First-principles data

trigonal Ta₂TiSi₃C₆ [P3m1, No. 156] by DFT-r2SCAN -> lattice parameter along the a axis 3.209 Å, lattice constant c 16.23 Å, mass density 6.494 g cm⁻³, average nearest-neighbor distance 1.956 Å
orthorhombic MnCo₅Tl₆ [Cmmm, No. 65] by DFT-r2SCAN (remark: doubtful: it relaxed to a cell whose proportions differ from the given one's by over 8%) -> electronic density of states near the Fermi level (within about 0.4 eV) 0.601 states/eV per atom, DOS spin polarization near EF -42.22 %, highest spin magnetic moment among all atomic sites 4.146 μ_B
orthorhombic Pb₂CdSnTe₄ [Cmmm, No. 65] by DFT-PBEsol (remark: without LO-TO splitting) -> highest phonon wavenumber at q = 0 (without LO–TO splitting) 120 1/cm
trigonal B₂PAs [P3m1, No. 156], biaxially strained by -2.4% in the (0001) plane by GFN1-xTB (tight binding) -> energy difference ΔE with respect to the unstrained lattice 20.07 meV per atom, mean in-plane normal stress in the tension-positive convention -11.26 GPa
monoclinic BiAs₇Te₁₂ [Pm, No. 6] by r2SCAN+D3(BJ) -> average volume per atom 31.4 A^3/atom
tetragonal UCuAs₂ [P4/nmm, No. 129], biaxially strained by +0.5% in the (001) plane by DFT-PBEsol -> electronic density of states near the Fermi level (within about 0.2 eV) 1.659 states/eV per atom, DOS spin polarization near EF 80.92 %, energy difference ΔE with respect to the unstrained lattice 0.384 meV per atom, mean in-plane normal stress in the tension-positive convention 0.797 GPa
tetragonal TaFeGa₅ [P4/mmm, No. 123], -2.25% (001) biaxial strain, out-of-plane dimension fixed by optPBE-vdW (remark: doubtful: the k-mesh, or the interpolation on it, may be too coarse) -> electronic density of states near the Fermi level (within about 0.2 eV) 0.455 states/eV per atom
tetragonal CaNiSn [P4/nmm, No. 129] by DFT-PBEsol (remark: without LO-TO splitting) -> highest phonon wavenumber at q = 0 (without LO–TO splitting) 205 1/cm
cubic HgZn₃S₄ [P4̄3m, No. 215], P4̄3m ordering by PET-OMAD-S (machine-learned potential) -> average volume per atom 20.6 A^3/atom
AgCd2AlSe4 [Cm], +1.5% uniaxial strain along [100] by DFT-HSE06 -> lattice parameter along the a axis 15.70 Å, cell parameter along the b axis 4.167 Å, lattice constant c 7.442 Å, mass density 5.172 g cm⁻³, average nearest-neighbor distance 2.504 Å, minimum first-shell coordination distance d_min of Cd 2.579 Å
orthorhombic Ga₄SnSb₂Te [Fmm2, No. 42], biaxially strained by +0.8% in the (001) plane by DFT-r2SCAN -> average volume per atom 29.7 A^3/atom
Sn2Ge13Si [P3m1] by GFN1-xTB (tight binding) -> average volume per atom 25.1 A^3/atom
cubic Ag₃SO₄F [P4̄3m, No. 215], biaxially strained by -1.2% in the (001) plane by SevenNet-0 (machine-learned potential) -> average volume per atom 14.7 A^3/atom
cubic BaNbS₃ [Pm3̄m, No. 221], biaxially strained by +1% in the (001) plane by PET-MAD-S 1.6 (machine-learned potential) -> average volume per atom 23.6 A^3/atom
tetragonal SiGe₉ [I4̄m2, No. 119] by MACE-MPA-0 (machine-learned potential) -> compression modulus 75 GPa
monoclinic Cs₂HgSe₂ [C2/m, No. 12] by DFT-r2SCAN -> lattice parameter along the a axis 16.18 Å, cell parameter along the b axis 5.705 Å, lattice constant c 4.800 Å, mass density 4.689 g cm⁻³, average nearest-neighbor distance 2.952 Å, β angle of the conventional unit cell 93.86 deg
GdNiO2 [P4/mmm] by DFT-PBEsol -> longitudinal sound speed in the polycrystalline material 5.658 km s⁻¹, vt (polycrystal) 3.002 km s⁻¹, Debye temperature from elastic wave velocities 442.5 K
PbGeSeO6 [P312], +1.5% uniaxial strain along [0001], other dimensions held by MACE-MPA-0 (machine-learned potential) -> energy difference ΔE with respect to the unstrained lattice 1.134 meV per atom, uniaxial stress (tension positive) 1.810 GPa
tetragonal YMn₂Co₂ [I4/mmm, No. 139], biaxially strained by +1% in the (110) plane by vdW-DF2 (remark: doubtful) -> electronic density of states near the Fermi level (within about 0.4 eV) 0.979 states/eV per atom, highest spin magnetic moment among all atomic sites 2.897 μ_B
orthorhombic PdAgCuS₄ [Imma, No. 74] by DFT-r2SCAN -> average volume per atom 18.7 A^3/atom
triclinic C₁₂H₁₂N₂Se₂ [P1̄, No. 2], at 3 gigapascals by B3PW91 -> calculated lowest direct bandgap 3.255 eV
Cd2Mg4S5Se [P3m1] by PET-OMat-S (machine-learned potential) -> arithmetic mean of the Voigt and Reuss shear moduli 17.67 GPa, isotropic Young's modulus in the Voigt–Reuss–Hill (VRH) scheme 47.60 GPa, elastic stiffness constant C11 75.96 GPa, elastic stiffness constant C12 43.15 GPa, elastic stiffness constant C13 35.26 GPa, elastic stiffness constant C33 86.41 GPa
hexagonal MoCu₃ [P6₃/mmc, No. 194] by DFT-PBEsol -> calculated band gap 0.00 eV
tetragonal Ba₃AsClBr₂ [P4/mmm, No. 123], same cell size and shape as Sr₃AsClBr₂ by PET-OMat-S (machine-learned potential) -> arithmetic mean of the Voigt and Reuss shear moduli 19.21 GPa, isotropic Young's modulus in the Voigt–Reuss–Hill (VRH) scheme 51.56 GPa, elastic stiffness constant C11 137.4 GPa, elastic stiffness constant C12 14.10 GPa, elastic stiffness constant C13 13.37 GPa, elastic stiffness constant C33 132.9 GPa
trigonal Ti₂C [P3̄m1, No. 164] by DFT-PBEsol -> heat of formation -0.67 eV per atom
BaMgAg [P4/nmm] by DFT-PBEsol -> average volume per atom 30.1 A^3/atom
rock salt CdS [Fm3̄m, No. 225], biaxially strained by -4.5% in the (110) plane by DFT-HSE06 -> mass density 6.191 g cm⁻³, average nearest-neighbor distance 2.607 Å, minimum first-shell coordination distance d_min of S 2.607 Å, longest S–neighbour distance in the first coordination sphere 2.732 Å, strain component in the direction normal to (110) 4.490 %; vs expt.: unstrained CdS (wurtzite, zincblende): density 4.82 g/cm³ (300 K)
hexagonal UHg₂ [P6/mmm, No. 191], biaxially strained by +2.4% in the (0001) plane by DFT-PBEsol (remark: without LO-TO splitting) -> highest phonon wavenumber at q = 0 (without LO–TO splitting) 105 1/cm
CrFe2Ni9 [P4/mmm] by DFT-PBEsol -> elastic stiffness constant C13 179.0 GPa, elastic stiffness constant C33 324.4 GPa, elastic stiffness constant C44 153.8 GPa, highest spin magnetic moment among all atomic sites 2.934 μ_B, VRH Poisson's ratio 0.286, longitudinal sound speed in the polycrystalline material 6.479 km s⁻¹
hexagonal Ta₄ZnSnC₂ [P6̄m2, No. 187], same cell size and shape as Ta₄ZnGaC₂ by DFT-r2SCAN -> electronic density of states near the Fermi level (within about 0.2 eV) 0.501 states/eV per atom
orthorhombic Sc₃HfCo₄ [Pmmm, No. 47], biaxially strained by +0.75% in the (001) plane by MACE-MPA-0 (machine-learned potential) -> average volume per atom 15.5 A^3/atom
hexagonal TiVIr₆ [P6̄m2, No. 187], at 5 gigapascals by DFT-PBEsol -> average volume per atom 13.7 A^3/atom